Calculations on Li-Ta co-doped wurtzite AlN with 12.5% Li and 12.5% Ta on the cation sites (zero stress, single Al₃₆Li₆Ta₆N₄₈ SQS, lowest-energy unconstrained switching path found, 48 f.u. reversed) with r²SCAN+rVV10 yield a transition-state cell volume normalised by the number of cation sites of 21.60 Å³, a c/a ratio in the transition-state geometry of 1.519 and a calculated bandgap energy (at the transition state) of 0.44 eV. With BEEF-vdW on rev-vdW-DF2 geometries, we obtain for an ordered monolayer of the carboxylic acid C19H38O2 (R-COOH → RCOO* + ½ H2, R = octadecyl) on bare Cu(110) (3.72 molecules per nm², 1 per cell) (remark: not checked against measurements; a thicker slab binds a little more weakly) a SAM formation energy per molecule vs the unfunctionalized surface and gas-phase precursor (negative if exothermic) of -2.23 eV. With HSE06 ΔSCF on r²SCAN+rVV10 geometries, we obtain for a surface O atom (bonded to H and Hf, and to Ta of the adsorbate; donating an H bond to O; 0.6 Å above the adsorbate-free surface's top heavy atom) beside reacted Ta(NtBu)(NEt2)3 (turned into C16H40N4Ta (with H from the slab, on O)) on hydroxylated m-HfO₂(1̄11) with terminal and bridging OH coverages of 2.3 and 2.3 nm⁻² (areal coverage of 0.57 per square nanometer) (remark: its lab check passed, but had no case like this; other products may be lower) an O 1s BE (vs. E_vac of the adsorbate-free surface, one-point calibration to experiment) of 535.95 eV and a XPS chemical shift of O 1s from the substrate component of 0.76 eV. With RPBE//rev-vdW-DF2, we obtain for the reaction C2H2* → 2 CH* on Al/Cu-terminated η2-CuAl(001) (axes b < c < a) (remark: not checked against measurements) a ΔE_r (each adsorbed species calculated separately) of 0.42 eV. With r2SCAN meta-GGA, we obtain for an added Pt atom in a-TiB₂ (largest interstitial voids as initial sites, relaxed, arithmetic mean over sites) (remark: not checked against measurements; a learned potential made the glass; the glass settled further at some sites; an estimate, as the glass settled further at some sites) a formation energy in the Pt-rich limit (bulk Pt reference) of -0.58 eV. Calculations on the reaction Al(Me-amd)Cl2* → Al(Me-amd)Cl* + Cl* on Al-terminated NiAl(100) (Me-amd: N,N'-dimethylacetamidinate) with harmonic transition-state theory on r²SCAN+rVV10//rev-vdW-DF2 (remark: the same calculation in rev-vdW-DF2 missed its lab check on barriers) yield a log10(k_f/s⁻¹) at 200 °C of 7.6, a log10(k_f/s⁻¹) at 300 °C of 8.6, a log10(k_f/s⁻¹) at 400 °C of 9.3, a base-10 logarithm of the per-site reverse rate constant in s⁻¹ at 300 °C and unit coverages of 7.5 and a common logarithm of the reaction probability per molecule striking the surface from the gas at 300 °C of 0.0. With r²SCAN on HSE06 geometries, we obtain for the P_Si-C_N associate in sinoite (Si₂N₂O) (charge +1, spin 1/2, about C1 symmetry, nucleus: Si with 1 O at 1.69 Å and 3 N at 1.71 Å, 4.29 Å from the atom with the most spin) (remark: the isotropic part lacks core polarization) an isotropic HFCC of ²⁹Si of -4.32 MHz and a ²⁹Si anisotropic hyperfine parameter b (with A∥ = a + 2b) of -0.75 MHz. Calculations on the gas-phase dissociation PdCpH → PdCp + H with r²SCAN-D4//ωB97X-D3(BJ) (remark: not checked against measurements; a structure keeps a stray imaginary mode) yield a dissociation energy at 0 K of 2.63 eV.